{"compound": "W→Ir substitution (W in place of Ir) at the Σ3 (111)[1-10] symmetric tilt GB in CsCl-structure IrAl", "system": "A = 0.62 nm² per solute", "method": "DFT-r2SCAN", "remark": "not checked against measurements; the fracture surfaces are metastable", "FS segregation energy of the solute from a substitutional site in bulk IrAl, minimum-energy site on either fracture surface (negative = bound) [eV]": -0.69}